Simulation summary

| crystal | symmetry | case | method | remark | result |
|---|---|---|---|---|---|
| bond-breaking attack by aqueous HF₂⁻, with NH₄⁺ present, on the Si–O bond of the low-k SiOCH model cluster Si(OSiH₃)₂(CH₃)–OSiH₃ | - | explicit solvation by 3 extra waters, 1 molar etchant in preassociated form, associative channel | ωB97M-V/SMD//B3LYP-D4 | this method missed its lab check; the change with temperature is unreliable | log10 of the pseudo-first-order Eyring rate constant per bond in s⁻¹ at 80 °C and 1 mol/L preassociated etchant 1.9 |
| diffusion of the pair of substitutional As and a vacancy on Si sites along the Σ11 (113)[1-10] symmetric tilt grain boundary in fluorite CoSi2 | - | - | RPBE | not checked against measurements; a lower path may exist | diffusion barrier along [1-10] 1.85 eV; diffusion barrier along [33-2] 2.23 eV; excess migration barrier over bulk for the easiest direction 0.20 eV; migration barrier in the easiest direction minus the bulk's, plus the segregation energy -1.36 eV |
| Ta₂C | P-3m1, #164 | Osᵢ center | RPBE on r²SCAN geometries | not checked against measurements; a lower, disordered structure isn't counted | Os defect formation energy (reference: elemental bulk Os) 6.85 eV |
| reaction AlH2(N(CH3)3)* → AlH(N(CH3)3)* + H* on Al/Cu-terminated θ-CuAl2(101) | - | - | harmonic transition-state theory on optB88-vdW//rev-vdW-DF2 | the same calculation in rev-vdW-DF2 missed its lab check on barriers | log10 of the forward rate constant in s⁻¹ at 200 °C 11.2; log10 of the forward rate constant in s⁻¹ at 300 °C 11.5; log10 of the forward rate constant in s⁻¹ at 400 °C 11.8; log10 of the reverse rate coefficient in s⁻¹ per surface site at 300 °C, for unit coverages of the reacting species 10.2 |
| monoclinic HfO₂ | P2₁/c, #14 | Sn_Hf-In_Hf pair, charge 0, spin 1/2, about C1 symmetry, nucleus: In with 7 O at 2.10 to 2.38 Å, part of the defect, 2.22 Å from the atom with the most spin | HSE06 | a lower, rearranged state exists; the isotropic part lacks core polarization | A_iso(¹¹⁵In) -63.1 MHz; ¹¹⁵In anisotropic HF coupling A_aniso (A∥ = A_iso + 2A_aniso) -1.68 MHz |
| Sn-doped AlN (P63mc, 1.39% of Al sites substituted, 6.7×10²⁰ cm⁻³) | - | neutral dopants arranged periodically, fixed undoped r2SCAN cell, without spin-orbit interaction | r2SCAN | not checked against measurements | computed average position of the spin-minority impurity-derived gap band with respect to the valence band top 4.48 eV; computed bottom of the in-gap minority-spin impurity band, measured from the valence band maximum 4.30 eV; computed minority-spin in-gap impurity band maximum above the valence band edge 4.54 eV; minority-spin in-gap impurity band filling 0.0 %; Sn contribution to the minority-spin impurity band in the band gap 30 %; fraction of the minority-spin in-gap impurity band localized on the nearest neighbors of Sn 50 % |
| 5-coordinated surface site of ScF₃ (100) | - | ligand transfer F* + AlCl(CH3)2 → CH3* + AlFCl(CH3), which hands CH3 to a top Sc atom (originally bonded to 5 F; already with 1 CH3 in place of as many F), periodic surface cell, 1.62 nm² in area | r²SCAN+rVV10 | other bonds change too | ZPE correction to the activation energy from the adsorbed state -0.08 eV; difference in zero-point vibrational energy between the transition state and the separated reactants -0.02 eV |
| rhombohedral AlLaO₃ | - | Sc_Al center, μ_tot(q = +1) = 1 μB, μ_tot(q = 0) = 0 μB | HISS | from an extrapolated curve; such barriers missed their lab check, and real ones can be far lower | height of the crossing point above the initial-state minimum in the configuration coordinate diagram, hole capture at q = 0 0.12 eV; Marcus barrier for hole capture in charge state 0 0.14 eV |
| antiparallel bilayer of GaSe-type AlSe on HfSe2 midway between AbC AccA and AbC BaaB stacking | - | site order bottom to top, uppercase = anion, coherently strained layers | rev-vdW-DF2 | not checked against measurements | electrostatic potential of the top vacuum region relative to the bottom one 66.7 mV |
| gaseous MoF5(NH2) | - | name: amidopentafluoromolybdenum | G0W0@ωB97X-D3(BJ)//ωB97X-D3(BJ) | not checked against measurements | ionization energy of occupied level 13, counted from the highest, degenerate levels grouped 28.1 eV; ionization energy of occupied level 14, counted from the highest, degenerate levels grouped 36.1 eV; ionization energy of occupied level 15, counted from the highest, degenerate levels grouped 37.0 eV |
| OH-terminated amorphous SiO₂ (4.1 OH nm⁻²) | - | band of the Si-O stretch of OH bonded to Si (2 modes per cell) at the reacting site after the step O-H* + Si(nPr)(OMe)3 → O-Si(nPr)(OMe)2* + MeOH, computational cell 1.5 nm² in area | PBEsol | not checked against measurements; one small patch, and a learned potential made the glass; another conformer than in r2SCAN+rVV10; the product may have lower forms; less sure, as it couples to atoms that were held; rough, from few k-points | integrated IR absorption intensity per cell, summed over both in-plane polarisations 480 km/mol |
| TaC | Fm-3m, #225 | tensile loading in the [111] direction, uniaxial stress state | r2SCAN | - | energy relative to the unstrained structure at 1% tensile strain 1.7 meV atom⁻¹; energy relative to the unstrained structure at 2.5% tensile strain 10.3 meV atom⁻¹; energy relative to the unstrained structure at 5% tensile strain 40.4 meV atom⁻¹; energy relative to the unstrained structure at 7.5% tensile strain 88.7 meV atom⁻¹; energy relative to the unstrained structure at 10% tensile strain 153.1 meV atom⁻¹ |
| β-ZrF₄(100) with one ZrF₄ adunit | - | reaction Zr(N2H4)2* + 4 F* → ZrF4(N2H4)2(g) at the added Zr atom (originally bonded to 6 F), periodic surface cell, 1.54 nm² in area | rev-vdW-DF2//r²SCAN+rVV10 | not checked against measurements; a state may be metastable | etch product desorption energy 2.67 eV |
| (01-12) surface of α-AlF₃ at its hexacoordinate site | - | reaction Al* + 3 F* + 3 HBr(g) → Al vacancy + AlBr3(g) + 3 HF(g) at a top Al atom (originally bonded to 6 F), periodic surface cell, 1.92 nm² in area | rev-vdW-DF2//r²SCAN+rVV10 | r2SCAN+rVV10 missed its lab check on which materials etch | overall ΔE per removed atom 5.54 eV |
| tetragonal TiSrO₃ | I4/mcm, #140 | vanadium-for-titanium substitution, charge -1, spin 1, about C1 symmetry, nucleus: V with 6 O at 1.96 to 2.03 Å, part of the defect and with the most spin | r²SCAN on HSE06 geometries | transition-metal guests' couplings missed their lab check; some of the distortion may be the host's own; the orbital term is left out, and may be large | isotropic ⁵¹V hyperfine coupling constant -89.1 MHz; b(⁵¹V) (A∥ = a + 2b) 42.7 MHz |
| N vacancy near the interface of Si₃N₄ on the polar faces of Al₀.₂₅Ga₀.₇₅N | - | 3.3 Å into the Al0.25Ga0.75N from interface 2, the N face, (000-1), of Al0.25Ga0.75N against Si3N4, total charge +2, reaction: H in the N vacancy → the vacancy + H on a nearby anion | r2SCAN | one path at one site in one model; not checked against measurements | ΔE = E_final − E_initial -0.52 eV |
| clean (0001) face of Al₂O₃ in the alpha phase | - | Cl atom (bonded to Al of the surface) of the adsorbed product of the step SiCl3* → SiCl2* + Cl* (earlier: Si2Cl6 dissociates at its bond to SiCl3; SiCl3 = trichlorosilyl), surface coverage 0.73 nm⁻² | PBEsol ΔSCF on r²SCAN+rVV10 geometries | not checked against measurements; the product may have lower forms | chemical shift ΔEb of the chlorine 2p3/2 binding energy relative to chlorine bonded to silicon in Si₂Cl₆ vapour -2.72 eV |
| amorphous GaZnO_x (Ga/Zn = 5/1) | - | O atom (neighbours Ga at 1.83 Å (which has 4 O), Zn at 1.91 Å (4 O), Ga at 1.91 Å (5 O)), defect-free, melt-quenched sample 3, broadened by 1 eV, energy scale aligned to the experimental peak of ZnO | r²SCAN with a full core hole | not checked against measurements; a learned potential made the glass | O K-edge σ_abs at peak 1 of 3 1.01 Mb; σ_peak (O K-edge, 2nd of 3 peaks) 0.58 Mb; O K-edge NEXAFS cross section at the 3rd of 3 maxima 0.51 Mb |
| amorphous In-Ga-Zn-O (In:Ga:Zn = 1:4:1) | - | Ga atom (bonded to 5 O; to 4 O without the defect; 2.47 Å from the defect) at interstitial H (charge -1; as a hydroxyl; nearest metals Ga at 2.5 Å, Zn at 2.5 Å, Ga at 2.5 Å, Ga at 2.5 Å and Ga at 2.7 Å) | LAK on r²SCAN geometries | such values missed their lab check; a learned potential made the glass; metals trap two of the electrons, and in HSE06 such forms are almost never as stable as charge +1; includes a lasting rearrangement of the glass | quadrupole interaction constant C_Q of the ⁷¹Ga nucleus -5.6 MHz |
| amorphous In-Ga-Zn-O (In:Ga:Zn = 10:1:1) | - | In atom (bonded to 4 O; to 5 O without the defect; 2.46 Å from the defect) at an O vacancy (charge 0; the missing O was bonded to 2 In, 1 Ga and 1 Zn; nearest metals In at 1.4 Å, Ga at 1.7 Å, In at 2.5 Å, Zn at 2.6 Å and In at 3.5 Å) | HSE06 on r²SCAN geometries | such values missed their lab check, which had only other elements; a learned potential made the glass | ¹¹⁵In NMR quadrupolar coupling parameter C_Q -208 MHz |
| m-ZrO₂ | - | Ni_Zr center, charge -2, spin 1, about C1 symmetry, nucleus: O with 2 Zr at 2.01 to 2.09 Å and 1 Ni at 2.11 Å, 2.11 Å from the atom with the most spin | r²SCAN on HSE06 geometries | in a test radical the isotropic part was over 25% off the all-electron value | ¹⁷O isotropic hyperfine coupling constant -21.5 MHz; ¹⁷O anisotropic hfi parameter (A∥ − a)/2 -4.10 MHz |
| ZrHfO₄ | Pc, #7 | Y_Hf-F_O pair, polar orthorhombic phase, Hf and Zr in alternate (001) planes, charge -1, spin 1/2, on the O site with 1 Hf and 2 Zr at a mean 2.11 Å, about C1 symmetry, nucleus: Zr with 7 O at 2.07 to 2.21 Å, 3.31 Å from the atom with the most spin | r²SCAN on HSE06 geometries | this charge is never the stable one | local spin population from Voronoi analysis 0.110 electrons |
| cubic Y₂O₃ | Ia-3, #206 | N_O-Al_Y pair, charge state +3, C1 symmetry | r2SCAN | - | average N–O bond length over 2 bonds to the defect N 1.493 Å; average Al–O bond length over 3 bonds to the defect Al 1.773 Å; total magnetic moment (spin contribution) 0 Bohr magnetons |
| bare SnO₂(110) in the rutile structure | - | ordered monolayer of the carboxylic acid C13H23F3O2 (R-COOH → RCOO* + H*, R = 12,12,12-trifluorododecyl, H* on a surface anion), surface density 4.66 molecules per nm², 2 in each cell | rev-vdW-DF2 | not checked against measurements; sensitive to the slab's thickness; not every molecule is bonded to the surface; protons moved, so the layer isn't quite the equation's product | energy change per molecule on reaction of the gas with the uncoated surface (negative if energy is released) -2.74 eV; energy change per unit area on reaction of the gas with the uncoated surface (negative if energy is released) -12.8 eV/nm² |